## Y₂ScInN₄ [Pmm2, orthorhombic]
r²SCAN+D3(BJ) results
hole mass (harmonic mean over directions): 0.396 m_e

## Sc2BiSbTe6 [Cm]
TASK results
hole mass (harmonic mean over directions): 0.412 m_e

## CsCdAs [P4/nmm, tetragonal]
r2SCAN meta-GGA results
hole mass (harmonic mean over directions): 0.463 m_e

## Cd₂Hg₂SiGeSe₈ [C2, monoclinic]
DFT (PBEsol) results
hole mass (harmonic mean over directions): 0.235 m_e
shear modulus (Hill average): 17.87 GPa
Young's modulus (Hill average): 45.83 GPa
highest zone-centre vibration of the computed cell: 416.8 cm⁻¹
energy of mixing from CdHgGeSe4 and CdHgSiSe4 in the I-4 structure: 0.394 meV/atom
Poisson's ratio (Hill average): 0.282

## MgCd4Se5 [I-4]
r2SCAN meta-GGA results
hole mass (harmonic mean over directions): 0.315 m_e

## Li₂TlI₃ [P-4m2, tetragonal]
HISS results
hole mass (harmonic mean over directions): 0.828 m_e
shear modulus (Hill average): 5.86 GPa
Young's modulus (Hill average): 15.80 GPa
elastic constant C11: 30.41 GPa
elastic constant C12: 8.07 GPa
elastic constant C13: 12.68 GPa

## Hg₂Zn₃S₄Se [Cm, monoclinic]
DFT (PBEsol) results
hole mass (harmonic mean over directions): 0.207 m_e
shear modulus (Hill average): 24.75 GPa
Young's modulus (Hill average): 66.16 GPa
Poisson's ratio (Hill average): 0.337
longitudinal speed of sound in a polycrystal: 4.074 km/s

## ordered PbSe₀.₂₅Te₀.₇₅ [P-1, triclinic]
r2SCAN meta-GGA results
remark: doubtful
hole mass (harmonic mean over directions): 0.131 m_e

## Ge2ZrF8 [C2/m], sheet, 1 layer
vdW-DF2 results
remark: doubtful
hole mass (harmonic mean over directions): 1.775 m_e

## Pb₃Se₂Br₂ [P-1, triclinic]
DFT (PBEsol) results
hole mass (harmonic mean over directions): 0.408 m_e

## MgTe [Cmc2₁, orthorhombic]
DFT-LDA results
hole mass (harmonic mean over directions): 0.430 m_e
shear modulus (Hill average): 12.03 GPa
Young's modulus (Hill average): 32.76 GPa
Poisson's ratio (Hill average): 0.362
longitudinal speed of sound in a polycrystal: 3.810 km/s
transverse speed of sound in a polycrystal: 1.772 km/s

## NbRhCuIn [F-43m, cubic]
HISS results
remark: doubtful: the gap is so narrow that the bands may be inverted
hole mass (harmonic mean over directions): 0.861 m_e

## SrAg₂TeS [Cmcm, orthorhombic]
r2SCAN meta-GGA results
hole mass (harmonic mean over directions): 0.325 m_e

## Ca5MgS6 [C2/m]
r2SCAN meta-GGA results
hole mass (harmonic mean over directions): 0.530 m_e

## YSc₂InN₄ [Imma, orthorhombic]
r2SCAN meta-GGA results
hole mass (harmonic mean over directions): 0.440 m_e

## Ti₄FeRu₃Al₈ [P-43m, cubic]
SCAN results
hole mass (harmonic mean over directions): 0.730 m_e

## Ag2SeS3Ta2O14 [Pm]
rev-vdW-DF2 results
remark: doubtful
hole mass (harmonic mean over directions): 4.024 m_e

## Li₂Y₂IBr₇ [Cm, monoclinic]
DFT-LDA results
remark: doubtful
hole mass (harmonic mean over directions): 1.196 m_e

## K₂MgGeS₄ [C2, monoclinic]
rMS-RPBEl results
remark: doubtful
hole mass (harmonic mean over directions): 1.973 m_e

## Cs₅KS₆ [Amm2, orthorhombic]
r2SCAN meta-GGA results
remark: doubtful
hole mass (harmonic mean over directions): 3.005 m_e

## Sn₂NiF₆ [P-3, trigonal], 2D sheet, layer count 1
r²SCAN+rVV10 results
remark: doubtful
hole mass (harmonic mean over directions): 4.704 m_e

## Sn₂ZnO₃ [Pmmn, orthorhombic]
optB86b-vdW results
hole mass (harmonic mean over directions): 0.587 m_e

## ScBi₄SbTe₉ [Cm, monoclinic]
rVV10 results
hole mass (harmonic mean over directions): 1.004 m_e

## K₂MgSnTe₄ [I-42m, tetragonal]
PBEsol+D3(BJ) results
hole mass (harmonic mean over directions): 0.647 m_e

## ordered AlP₀.₄Sb₀.₆ [R3m, rhombohedral]
DFT (PBEsol) results
hole mass (harmonic mean over directions): 0.228 m_e
shear modulus (Hill average): 33.53 GPa
Young's modulus (Hill average): 85.37 GPa
elastic constant C11: 112.0 GPa
elastic constant C12: 39.02 GPa

## CdGa₂GeN₄ [I-42m, tetragonal]
rSCAN results
remark: doubtful
hole mass (harmonic mean over directions): 0.411 m_e

## NaCrSe2 [R3m]
DFT (PBEsol) results
hole mass (harmonic mean over directions): 3.898 m_e

## RbNaMgO₂ [C2/c, monoclinic]
HLE16 results
hole mass (harmonic mean over directions): 6.238 m_e

## Na₃Ca₃Sb₂Bi [P-62m, hexagonal]
DFT (PBEsol) results
hole mass (harmonic mean over directions): 0.239 m_e

## AlGeTe₃ [P-31m, trigonal]
rVV10 results
remark: doubtful
hole mass (harmonic mean over directions): 0.543 m_e

## CaZnO₂ [Pmmn, orthorhombic]
WC results
remark: doubtful
hole mass (harmonic mean over directions): 0.863 m_e

## MgTiIrGa [F-43m]
r2SCAN meta-GGA results
hole mass (harmonic mean over directions): 0.678 m_e